β-Si3N4 (No. 176), Si-site vacancy, charge -3, spin 1/2, about Cs symmetry, nucleus: N with 2 Si at 1.66 Å, 2.64 Å from the atom with the most spin; r2SCAN on HSE06 geometries; ¹⁴N nuclear quadrupole coupling constant -1.75 MHz; site spin magnetisation (Voronoi-cell integration) 0.148 electrons